r²SCAN gives Cr3RhN (space group Pm-3m) an unscreened free-electron (Drude) plasma energy of 3.24 eV, a lowest plasmon energy ħω_pl of 11.32 eV, a localised surface plasmon Q factor (−ε_1/ε_2) for 633 nm light of 0.11, a solar-weighted absorptance of an optically thick sample of 41 %, a visible transmittance T_vis at a film thickness of 10 nm of 22 % and an interband ε_2 averaged over 800–2500 nm of 36.
r²SCAN predicts that Ca3Ga5Al6 (space group Pmmn) has a plasma energy ħω_p of 3.82 eV, a root-mean-square Fermi velocity of 6.50 ×10⁵ m/s, a ρ·λ of 23.9 ×10⁻¹⁶ Ω m², a smallest principal plasma frequency of 1.81 eV, a largest principal plasma frequency of 4.51 eV and a ρλ product along the best axis of 17.0 ×10⁻¹⁶ Ω m².